Calculated properties

Formula; Case; Functional; Remark; Net Rh growth per cycle (300 °C) [atoms/nm²]
thermal atomic layer deposition of Rh on Rh(211) using [RhCl(PF3)2]2 and N2H4; doses: 10 Pa for 2 s then 100 Pa for 10 s, with 5 s purges; a mean-field microkinetic model on rev-vdW-DF2 (worse than guessing on published processes); "this model missed its lab check; every site acts as a step edge in the model; self-limited growth, with solid Rh2P favoured"; 3.0